[DD-PBE0 on HSE06 geometries] cubic magnesium oxide (MgO) [Fm-3m], titanium–vacancy complex (TiMg–VO), charge +1, spin 1/2, about C2v symmetry, nucleus: Mg with 5 O at 2.06 to 2.14 Å, 3.0 Å from the atom with the most spin, mean of 2 alike (remark: the isotropic part lacks core polarization): isotropic ²⁵Mg hyperfine coupling a = 1.55 MHz, axial ²⁵Mg hyperfine coupling b (A∥ = a + 2b) = -0.21 MHz